Calculated properties

We ran HSE06 on r2SCAN geometries on a Zn atom (bonded to 4 O; 3.36 Å from the defect) at an O vacancy (charge +2; the missing O was bonded to 1 Ga and 2 Zn; nearest metals Zn at 2.1 Å, Zn at 3.1 Å, Zn at 3.3 Å, Zn at 3.4 Å and In at 3.4 Å) in low-density amorphous structure of InGaZnO₄ at 5.24 grams per cubic centimetre (remark: such values missed their lab check; a learned potential made the glass; includes a lasting rearrangement of the glass; the sign means little, as η is near 1) and found that its nuclear quadrupole coupling constant C_Q of ⁶⁷Zn is -26.4 MHz.

When the gas-phase ion-pair formation e⁻ + Ga(allyl)2 → Ga(allyl)⁺ + allyl⁻ + e⁻ is calculated with ωB97M-V//ωB97X-D3(BJ) (remark: not checked against measurements), the 0 K thermochemical threshold energy is 7.32 eV.